Simulation summary

amorphous Si₃N₄ with 4.3×10¹⁴ cm⁻² NH₂ and 4.3×10¹⁴ cm⁻² NH, MoOF4 adsorbed, cell footprint 1.16 nm² by rev-vdW-DF2//r²SCAN+rVV10 (remark: not checked against measurements; an electron probably moves on adsorption; one patch of a glass that a learned potential made; the slab has a lower form) → adsorption energy of the intact molecule, negative when bound -1.34 eV
gaseous LaCl3(NHMe2), name: trichloro(dimethylamine)lanthanum by ωB97M-V//ωB97X-D3(BJ) (remark: not checked against measurements) → vertical IP 10.72 eV, adiabatic ionization energy (cation is a weakly bound complex of fragments) 8.85 eV, vertical electron affinity 0.01 eV, adiabatic EA 0.55 eV, anion VDE 1.10 eV
gas-phase reaction Ir(hfac)(CO)2 → Ir(CO)2 + hfac, hfac: hexafluoroacetylacetonato by CCSD(T)//PBE0-D3(BJ) (remark: not checked against measurements; spin-orbit coupling is treated only roughly) → bond dissociation enthalpy (BDE) at 298 K 456.1 kJ/mol
gas-phase dissociative electron attachment e⁻ + AlCl3(NMe3) → AlCl2(NMe3)⁻ + Cl by r²SCAN-D4//ωB97X-D3(BJ) (remark: not checked against measurements) → thermochemical threshold at 0 K 4.25 eV
H⁻ formation from gaseous ZnH(NH₂) by electron-induced ion-pair dissociation, leaving Zn(NH₂)⁺ by CCSD(T)//ωB97X-D3(BJ) (remark: not checked against measurements) → thermochemical threshold at 0 K 10.72 eV
Si-doped t-HfO₂ (P42/nmc, 6.25% Si on cation sites), epitaxially strained to the (111) plane of the polar phase at -2% biaxial strain, in its own lowest-energy orientation, single Hf₃₀Si₂O₆₄ SQS by LDA (remark: not checked against measurements; the tetragonal cell is distorted, and is tetragonal only on average) → calculated band gap E_g (counting any defect levels) 4.46 eV
Ni(NO)* → Ni* + NO* on the Ni(111) surface by rev-vdW-DF2 → length of the breaking Ni-O bond in the transition state 2.63 Å, ν‡ (magnitude of the imaginary frequency, fixed slab) 64 1/cm, Bader charge on the adsorbate in the transition state (net) -0.45 e, ΔE_ZPE‡ for the forward reaction -0.01 eV
the aqueous cleavage of the Ge-O bond of Ge(OH)F2-OGe(OH)3 (a cluster model of GeO2) by acid hydrolysis with H3O⁺, 3 further explicit waters, etchant at 1 mol/L, associative path by ωB97M-V/SMD//B3LYP-D4 (remark: this method missed its lab check; probably too high, as the hydronium must stay beside the bond) → E_el(INT3, adduct) − E_el(separated reactants) -64.2 kJ/mol, electronic energy of the fourth transition state relative to the separated reactants (Ge-O breaks and H transfer) -33.7 kJ/mol, electronic energy of the post-reaction complex with respect to the separated reactants -59.8 kJ/mol
Al₃Sc [Pm-3m, No. 221], La at the Al position, rich conditions defined by equilibrium with the elemental solids or by vacancy formation energies falling to zero, other intermetallic or compound phases disregarded by RPBE on r²SCAN geometries (remark: not checked against measurements) → dissolution energy of La from bulk La (Al-rich) 2.73 eV, dissolution energy of La from bulk La (Sc-rich) 2.15 eV
reaction Ta((CH3)3CN)(N(CH3)2)3(g) + 3 Al(CH3)3(g) → Al3Ta(s) + CH3C(CH2)CH3(g) + 3 CH3NCH2(g) + 4 C2H4(g) + HCN(g) + 7 H2(g) by ωB97M-V with measured sublimation enthalpies and rev-vdW-DF2's formation energy of the solid (remark: this method missed its lab check) → enthalpy change of the reaction at 298 K 9.44 eV
a-Si₂N₂O with coverages of 1.7 nm⁻² for NH₂, 3.4 nm⁻² for OH and 3.4 nm⁻² for NH, etch step (*N)(*O)2Si(NH2) + HF(g) + H2O(g) → (*N)(*O)2SiF + H2O(g) + NH3(g) (HF replacing NH2, with H2O as the proton's relay), attack on the 1.71 Å bond of the Si with pre-reaction bonds to O (1.63, 1.64 Å) and N (1.71, 1.72 Å), in a cell of 1.18 nm² by r²SCAN+rVV10 (remark: not checked against measurements; one patch of a glass that a learned potential made; one site of one small amorphous model; the surface is metastable, as it has a lower form) → total binding energy of the two coadsorbed reactants relative to the free molecules and surface (negative if bound) -1.46 eV
TiN(100) (bare) versus OH-terminated a-SiO₂ at 4.1 per nm², initial uptake of RuO4 after the inhibitor butylphosphonic acid (100 Pa; a full layer wherever it stays), P_prec = 10 Pa by transition-state theory on rev-vdW-DF2//r²SCAN+rVV10 (no better than guessing on published processes) (remark: this method missed its lab check on sticking probabilities; first steps on ideal surfaces, not a film's selectivity; one patch of a glass that a learned potential made; the limits are for a further step that takes 1 s or no time; the slab has a lower form; this approach missed its lab check on selectivity; uptake on TiN(100) is rough) → lower limit of lg(r_TiN(100)/r_SiO₂) at 350 °C -2.6, upper limit of the common logarithm of the ratio of the uptake rate on the (100) surface of TiN to that on SiO₂ at 350 °C -1.5
Y-doped t-HfO₂ (P42/nmc) with 6.25% cation substitution, 1.56% charge-compensating and 1.56% uncompensated O vacancies per O site, no applied stress, one SQS realization with cell contents Hf₃₀Y₂O₆₂ by LDA (remark: not checked against measurements; the atoms moved further after the cell was relaxed, which leaves some stress) → average ion-clamped dielectric constant ε_∞ 5.37
α-cristobalite SiO₂(101) surface with 4.9 single silanol groups per nm², adsorbed product of the step O-HfI3* + H2O → O-HfI2(OH)* + HI (earlier: HfI4 binds at O-H and loses I as HI), adsorbed at a surface density of 0.61 × 10¹⁴ per cm² by r²SCAN on r²SCAN+rVV10 geometries (remark: the product may have lower forms) → adsorbate-induced vacuum level shift relative to the adsorbate-free surface 0.19 eV
SiH₃CH₃ adsorbed at the (011) face of PtSi with Si termination (axis convention b < a < c) by RPBE//rev-vdW-DF2 (remark: the same calculation in rev-vdW-DF2 missed its lab check) → ΔE_ads (negative for stable adsorption) 0.17 eV, E_f [CH₄(g)/SiH₄(g)/H₂(g) reference] 0.49 eV
Si(100)-(2×1), with one Cl on each dimer atom, etch step (*O)2(*SiCl)SiCl + HCl(g) → (*O)(*SiCl)SiCl2 + *OH (HCl breaking the Si-O back bond; O inserted in two of its back bonds), 1.18 nm² cell by HSE06-D3(BJ)//r²SCAN+rVV10 with a CCSD(T) cluster correction (remark: not checked against measurements) → adsorption energy of the pre-reaction complex (negative if exothermic) -0.15 eV, E(product) − E(separated reactants) 0.46 eV